Computed values

Q: What does LAK on r2SCAN geometries give for an O atom (bonded to 1 In, 1 Ga and 2 Zn; 2.87 Å from the defect) at interstitial H (charge -1; as a hydroxyl; nearest metals Zn at 2.3 Å, Zn at 2.4 Å, Ga at 3.0 Å, In at 3.0 Å and Zn at 3.0 Å) in a-InGaZnO4 (low density, 5.53 g/cc) (remark: such values missed their lab check; a learned potential made the glass; metals trap two of the electrons, and in HSE06 such forms are almost never as stable as charge +1; includes a lasting rearrangement of the glass)?
A: The ¹⁷O NMR quadrupolar coupling parameter C_Q is -1.49 MHz.